Within r2SCAN+rVV10, the band of the less bonded N-H stretch of hydrogen-bonded NH2 bonded to Hf and Si (one mode per cell) at the reacting site after the step N-H* + HfI4 → N-HfI3* + HI on β-Si3N4(0001) with surface densities of 6.0 nm⁻² for NH2 and 6.0 nm⁻² for NH (1.5 nm² surface cell) (remark: not checked against measurements; the product may have lower forms) is found to have an infrared band strength per cell for out-of-plane polarisation of 11 km/mol.
The band of the Si-O stretch of OH bonded to Si (mixed with the motion of the slab's own bonds; the higher in wavenumber of 2 such; one mode per cell) at the reacting site after the step Ge-O-H* + HfCl4 → Ge-O-HfCl3* + HCl (earlier: GeCl4 binds at O-H and loses Cl as HCl, then H2O replaces the grafted group's Cl with OH, releasing HCl (three times)) on hydroxylated (101) face of α-cristobalite SiO2 with 4.9 OH nm⁻² present as single silanols (1.6 nm² surface cell) was studied in r2SCAN+rVV10 (remark: not checked against measurements; the product may have lower forms), where its infrared band strength per cell for out-of-plane polarisation equals 19 km/mol.
Within rev-vdW-DF2, the band of the O-H stretch of weakly hydrogen-bonded OH bonded to Al and Hf (one mode per cell) at the reacting site after the step O-H* + AlEt3 → O-AlEt2* + C2H6 on hydroxylated m-HfO2(-111) (2.3 terminal OH and 2.3 μ-OH per nm²) (1.3 nm² surface cell) (remark: not checked against measurements; the product may have lower forms) is found to have an infrared band strength per cell for out-of-plane polarisation of 3.1 km/mol.
Within PBEsol, the band of the symmetric As-H stretch of AsH2 bonded to Si (one mode per cell) at the reacting site after the step AsH3(g) → AsH2* + H* (at an adatom and the nearest rest atom (bare Si and bare Si)) on clean Si(111) 2×2 adatom reconstruction (1.5 nm² surface cell) (remark: not checked against measurements; the product may have lower forms; rough, from few k-points) is found to have an in-plane infrared intensity Ix + Iy per cell of 33 km/mol.